1. AlGa3Co4 (1 1 0) (P4/mmm), 4.0 Å film: PBEsol+SOC surface energy γ 2.03 J m⁻²